According to harmonic transition-state theory on RPBE//rev-vdW-DF2, the carbon-depositing step CC(O)O* → CO2* + C* on the (100) face of iridium has a base-10 logarithm of the forward reaction rate constant in s⁻¹ at 200 °C of 8.3, a base-10 logarithm of the forward reaction rate constant in s⁻¹ at 300 °C of 9.3, a base-10 logarithm of the forward reaction rate constant in s⁻¹ at 400 °C of 10.0 and a log10 of the backward rate constant in site⁻¹ s⁻¹ at 300 °C and unit coverages of 8.2. According to harmonic transition-state theory on r2SCAN+rVV10//rev-vdW-DF2, the reaction Ru(EtCp)(dmpd)* → Ru(CH3C(CH2)CHC(CH2)CH2)(EtCp)* + H* on Ru(10-15) precovered with 1.2 dmpd per nm² (1.69 nm² cell, dmpd: 2,4-dimethylpentadienyl) (remark: the same calculation in rev-vdW-DF2 missed its lab check on clean surfaces' barriers; may be too fast, as any rise to the separated fragments isn't counted) has a base-10 logarithm of the forward reaction rate constant in s⁻¹ at 200 °C of 7.6, a base-10 logarithm of the forward reaction rate constant in s⁻¹ at 300 °C of 8.5 and a base-10 logarithm of the forward reaction rate constant in s⁻¹ at 400 °C of 9.1. At the harmonic transition-state theory on rev-vdW-DF2 level, the Al(CH3)BrCl* → Al(CH3)Br* + Cl* step on Al-terminated D0₂₃-ZrAl3(110) (remark: this method missed its lab check on barriers) shows a base-10 logarithm of the forward reaction rate constant in s⁻¹ at 200 °C of 11.1, a base-10 logarithm of the forward reaction rate constant in s⁻¹ at 300 °C of 11.3, a base-10 logarithm of the forward reaction rate constant in s⁻¹ at 400 °C of 11.5, a log10 of the backward rate constant in site⁻¹ s⁻¹ at 300 °C and unit coverages of 11.0 and a log10 of the reactive uptake coefficient per gas-surface collision at T = 300 °C of 0.0. According to harmonic transition-state theory on optB88-vdW//rev-vdW-DF2, the reaction Rh(CH2CHCHCH2)(Cp)* → Rh(Cp)* + CH2CHCHCH2* on Rh(111) precovered with 12.7 H per nm² (1.57 nm² cell) (remark: the same calculation in rev-vdW-DF2 missed its lab check on clean surfaces' barriers; an adsorbate's ring lies on the surface, and has nearly left its metal; an adsorbed state may be short-lived; no saddle was found on the path; may be too fast, as any rise to the separated fragments isn't counted) has a base-10 logarithm of the forward reaction rate constant in s⁻¹ at 200 °C of 0.8, a base-10 logarithm of the forward reaction rate constant in s⁻¹ at 300 °C of 3.6 and a base-10 logarithm of the forward reaction rate constant in s⁻¹ at 400 °C of 5.6. According to harmonic transition-state theory on r2SCAN+rVV10//rev-vdW-DF2, NH3* → NH2* + H* on Mo(321) precovered with 3.6 N(CH3)2/nm² (1.11 nm² cell) (remark: the same calculation in rev-vdW-DF2 missed its lab check on clean surfaces' barriers) has a base-10 logarithm of the forward reaction rate constant in s⁻¹ at 200 °C of 7.5, a base-10 logarithm of the forward reaction rate constant in s⁻¹ at 300 °C of 8.4, a base-10 logarithm of the forward reaction rate constant in s⁻¹ at 400 °C of 9.0 and a log10 of the backward rate constant in site⁻¹ s⁻¹ at 300 °C and unit coverages of -5.7.